Task: estimate the LAK on r2SCAN geometries result for InGaZnO4 (space group R3m) doped with 1.4×10²¹ cm⁻³ Ce on 11.1% of the Ga sites (non-SOC calculation, crystal with distinct Ga and Zn layers, ordered array of charge-neutral dopants, undoped lattice constants from r2SCAN) (remark: not checked against measurements; dopant states pin the Fermi level, so the carrier count is an estimate).
Answer: mean energy of the third-lowest majority-spin Ce f level in the conduction band (above the valence band edge) 5.53 eV, bottom of the third-lowest majority-spin Ce f level in the conduction band (above the valence band edge) 5.51 eV, top of the third-lowest majority-spin Ce f level in the conduction band (above the valence band edge) 5.54 eV, filling of the third-lowest majority-spin Ce f level in the conduction band 0.0 % and share on Ce of the third-lowest majority-spin Ce f level in the conduction band 87 %